Simulation summary

When the (01-12) facet of magnesium selenide (MgSe) (space group R3m) (terminated by a half layer of Mg over Se, from the bulk band edges) is calculated with HSE06, the E_vac − E_VBM is 7.64 eV. When the (01-12) surface of CoRuF6 (space group R-3) (ending in half a plane of F over 2 F, CoRu, 2 F, 2 F and 2 F, from the bulk band edges) is calculated with HSE06, the E_vac − E_VBM is 8.67 eV. When the (001) surface of Ba2HfTe2S2 (space group I4/mmm) (ending in Te over Ba, from the bulk band edges) is calculated with HSE06, the E_vac − E_VBM is 5.09 eV. We ran HSE06 on the (01-12) facet of calcite-type ScBO3 (terminated by a half layer of O over a half layer of BO, a half layer of O and Sc, from the bulk band edges) and found that its E_vac − E_VBM is 9.24 eV. We ran r2SCAN+U on the (101) facet of åkermanite-type Sr2CoSi2O7 (terminated by O (out of 3 O) over Sr, 2 O (out of 3 O) and Si, from the bulk band edges) and found that its E_vac − E_VBM is 4.85 eV. We ran r2SCAN on the (101) facet of zavaritskite (BiOF) (terminated by Bi over O, from the bulk band edges) and found that its E_vac − E_VBM is 5.53 eV. We ran r2SCAN+U on the (001) facet of strontium cobalt oxide (Sr6Co5O15) (space group C2) (terminated by O over SrCo, from the bulk band edges) and found that its E_vac − E_VBM is 4.28 eV. When the (010) facet of barium ruthenium iridium oxide (Ba4RuIr2O10) (space group Cmc21) (terminated by 2 O over 2 Ba and RuIrO2, from the bulk band edges) is calculated with r2SCAN, the E_vac − E_VBM is 2.58 eV.